First-principles data

Compound  Space group  Method  Result
Cs2Pb2O3  #166  r2SCAN  volumetric mass density 6.310 g/cm^3; average distance from each atom to its closest neighbor 2.472 angstrom; a-axis length 6.464 angstrom; cell length c 15.89 angstrom; mean bond length between the Pb site and its 3 nearest neighbours 2.167 angstrom
Al6AsP2Sb3  #12  r2SCAN  volumetric mass density 4.605 g/cm^3; average distance from each atom to its closest neighbor 2.623 angstrom; a-axis length 6.478 angstrom; unit cell dimension b 11.22 angstrom; cell length c 6.931 angstrom; β angle of the conventional unit cell 108.0 deg